First-principles data

Q: What does r²SCAN, from the elastic constants give for Ca3Zn2Ge3 (Cmcm)?
A: The vL (polycrystal) is 5.01 km/s, the polycrystalline transverse sound velocity is 3.04 km/s and the θD from the elastic constants Cij is 359 K.

Task: estimate the optB86b-vdW, from the elastic constants result for GeSiSe3 (C2/m).
Answer: vL (polycrystal) 3.24 km/s, polycrystalline transverse sound velocity 1.89 km/s and θD from the elastic constants Cij 203 K